When interstitial Li in rhombohedral BaTiO3 in R3m is calculated with r²SCAN, the nearest-neighbour distance dNN of Li (neighbour: O), charge +1 is 1.92 angstrom.